According to HISS, Ga on Si's site next to vanadium (V, which isn't a vacancy) on Si's site in 4H-SiC (P63mc) (on the hexagonal site of Si and the quasi-cubic site of Si, net spin 0 μB at charge 0 and 1 μB at charge -1) (remark: such values missed their lab check) has a vertical photoluminescence energy for electron capture at charge 0 of 1.77 eV, an E_opt (vertical), electron photoionization to the conduction band from charge -1 of 2.57 eV, an E_em^vert (h⁺ capture, initial q = -1) of 1.11 eV and an optical ionization energy (vertical) for hole detrapping from charge 0 of 1.91 eV.
According to hybrid DFT (HSE06), a pair made of a Be substitutional on Ga and an As-site vacancy in zinc-blende gallium(III) arsenide (No. 216) (total magnetization 1 μB (charge +1) and 0 μB (charge 0), defect in a metastable atomic configuration at charges +1 and 0) (remark: one charge is never the lowest (negative U); such energies were too low in their lab check) has a vertical photoluminescence energy for electron capture at charge +1 of 0.50 eV and an optical ionization energy (vertical) for hole detrapping from charge +1 of 0.85 eV.
According to DFT (r2SCAN), a pair made of a Hf substitutional on Si and a Mg substitutional on Si in β-silicon nitride (M_tot = 0 μ_B at q = 0, M_tot = 1 μ_B at q = -1) (remark: such energies were too low in their lab check) has a vertical photoluminescence energy for electron capture at charge 0 of 1.49 eV and an optical ionization energy (vertical) for hole detrapping from charge 0 of 3.50 eV.
According to DFT (r2SCAN), a pair made of a C substitutional on O and the Cu interstitial in quartz (silicon dioxide) (No. 154) (M_tot = 1 μ_B at q = +2, M_tot = 2 μ_B at q = +1) (remark: may be a broken-symmetry spin state; the spin is unsure; such energies were too low in their lab check) has a vertical photoluminescence energy for electron capture at charge +2 of 5.25 eV and an optical ionization energy (vertical) for hole detrapping from charge +2 of 1.36 eV.
At the HISS level, Si on C's site next to a vacancy of C in C (Fd-3m) (net spin 1 μB at charge -1 and 0 μB at charge -2) (remark: such values missed their lab check) shows a vertical photoluminescence energy for electron capture at charge -1 of 3.20 eV, an E_opt (vertical), electron photoionization to the conduction band from charge -2 of 3.66 eV, an E_em^vert (h⁺ capture, initial q = -2) of 2.36 eV and an optical ionization energy (vertical) for hole detrapping from charge -1 of 2.82 eV.
At the hybrid DFT (HSE06) level, Se on O's site in beta-Ga2O3 (C2/m) (on the O site with 4 Ga neighbours at a mean 2.01 Å, net spin 1 μB at charge +5 and 0 μB at charge +4) (remark: it has rearranged away from the named sites; one charge is never the lowest (negative U); an unsure charge correction; such energies were too low in their lab check) shows a vertical photoluminescence energy for electron capture at charge +5 of 2.18 eV.
According to DFT (r2SCAN), an oxygen divacancy in m-hafnia (on O bonded to 4 Hf at 2.20 Å on average and O bonded to 4 Hf at 2.20 Å on average, magnetization 0 μB per cell at charge 0 and 1 μB per cell at charge -1, not the lowest-energy form at charge 0) (remark: the host also self-traps holes; such energies were too low in their lab check) has an E_em^vert (h⁺ capture, initial q = -1) of 3.35 eV.
According to hybrid DFT (HSE06), Al on Zr's site next to interstitial H in HfZrO4 (Pc) (net spin 0 μB at charge 0 and 1 μB at charge -1) (remark: one charge is never the lowest (negative U); the host also self-traps holes; such energies were too low in their lab check) has an E_em^vert (h⁺ capture, initial q = -1) of 4.29 eV.
According to DD-r2SCAN, a Ti substitutional on Hf in hafnium orthosilicate (HfSiO4) (No. 141) (M_tot = 0 μ_B at q = 0, M_tot = 1 μ_B at q = -1) (remark: such values missed their lab check) has a vertical photoluminescence energy for electron capture at charge 0 of 3.35 eV, an E_opt (vertical), electron photoionization to the conduction band from charge -1 of 5.39 eV, an E_em^vert (h⁺ capture, initial q = -1) of 3.20 eV and an optical ionization energy (vertical) for hole detrapping from charge 0 of 5.23 eV.
At the DFT (r2SCAN) level, C on O's site next to a vacancy of O in alpha-Al2O3 (R-3c) (net spin 0 μB at charge +2 and 1 μB at charge +1, in a metastable form at charge +1) (remark: it has rearranged away from the named sites; a lower electronic state was found; such energies were too low in their lab check) shows a vertical photoluminescence energy for electron capture at charge +2 of 1.71 eV, an E_opt (vertical), electron photoionization to the conduction band from charge +1 of 6.74 eV, an E_em^vert (h⁺ capture, initial q = +1) of 0.41 eV and an optical ionization energy (vertical) for hole detrapping from charge +2 of 5.44 eV.
At the hybrid DFT (HSE06) level, interstitial In in zinc-blende indium(III) phosphide (M_tot = 0 μ_B at q = +3, M_tot = 1 μ_B at q = +2) (remark: such energies were too low in their lab check) shows a vertical photoluminescence energy for electron capture at charge +3 of 0.56 eV, an E_opt (vertical), electron photoionization to the conduction band from charge +2 of 0.92 eV, an E_em^vert (h⁺ capture, initial q = +2) of 0.43 eV and an optical ionization energy (vertical) for hole detrapping from charge +3 of 0.79 eV.
According to DFT (r2SCAN), a pair made of a substitutional B atom and a substitutional Te atom in diamond cubic silicon (No. 227) (M_tot = 0 μ_B at q = +1, M_tot = 1 μ_B at q = 0) (remark: depends on the cell's size; such energies were too low in their lab check) has a vertical photoluminescence energy for electron capture at charge +1 of 0.06 eV, an E_opt (vertical), electron photoionization to the conduction band from charge 0 of 0.10 eV, an E_em^vert (h⁺ capture, initial q = 0) of 0.67 eV and an optical ionization energy (vertical) for hole detrapping from charge +1 of 0.71 eV.
According to hybrid DFT (HSE06), a pair made of an O substitutional on N and a Ga-site vacancy in wurtzite gallium(III) nitride (No. 186) (M_tot = 2 μ_B at q = 0, M_tot = 1 μ_B at q = -1) (remark: the spin is unsure; such energies were too low in their lab check) has a vertical photoluminescence energy for electron capture at charge 0 of 1.22 eV, an E_opt (vertical), electron photoionization to the conduction band from charge -1 of 2.28 eV, an E_em^vert (h⁺ capture, initial q = -1) of 0.93 eV and an optical ionization energy (vertical) for hole detrapping from charge 0 of 2.00 eV.
At the hybrid DFT (HSE06) level, Mg on In's site in bixbyite In2O3 (Ia-3) (on the In site with 6 O neighbours at a mean 2.19 Å, net spin 2 μB at charge +1 and 1 μB at charge 0) (remark: the same atoms are lower as another defect; such energies were too low in their lab check) shows a vertical photoluminescence energy for electron capture at charge +1 of 1.03 eV.
At the HISS level, a Fe substitutional on Ti in anatase titania (M_tot = 4 μ_B at q = 0, M_tot = 5 μ_B at q = -1) (remark: the host also self-traps holes; such values missed their lab check) shows an E_em^vert (h⁺ capture, initial q = -1) of 0.09 eV and an optical ionization energy (vertical) for hole detrapping from charge 0 of 2.56 eV.
At the DD-r2SCAN level, a Fe substitutional on La in A-lanthana (M_tot = 5 μ_B at q = 0, M_tot = 4 μ_B at q = -1) (remark: such values missed their lab check) shows a vertical photoluminescence energy for electron capture at charge 0 of 0.97 eV and an E_opt (vertical), electron photoionization to the conduction band from charge -1 of 4.21 eV.
According to DFT (r2SCAN), a pair made of a Ga-on-Zn antisite and an In-site vacancy in IGZO (InGaZnO4) (No. 10) (cation-ordered model, 6-fold O-coordinated In site, mean neighbour distance 2.19 Å, spin moment 2 μB at charge +2 and 1 μB at charge +1) (remark: the same atoms are lower as another defect; one charge would lose its carrier to a band; such energies were too low in their lab check) has a vertical photoluminescence energy for electron capture at charge +2 of 1.35 eV and an optical ionization energy (vertical) for hole detrapping from charge +2 of 0.44 eV.
At the hybrid DFT (HSE06) level, Sr on Zr's site in monoclinic ZrO2 (P21/c) (net spin 2 μB at charge +2 and 1 μB at charge +1, in a metastable form at charge +1) (remark: the same atoms are lower as another defect; such energies were too low in their lab check) shows a vertical photoluminescence energy for electron capture at charge +2 of 3.49 eV.
At the HISS level, Mg on Al's site next to a vacancy of Al in wurtzite AlN (P63mc) (net spin 2 μB at charge 0 and 3 μB at charge -1) (remark: the spin is unsure; may be a broken-symmetry spin state; such values missed their lab check) shows a vertical photoluminescence energy for electron capture at charge 0 of 3.83 eV, an E_opt (vertical), electron photoionization to the conduction band from charge -1 of 5.30 eV, an E_em^vert (h⁺ capture, initial q = -1) of 1.32 eV and an optical ionization energy (vertical) for hole detrapping from charge 0 of 2.79 eV.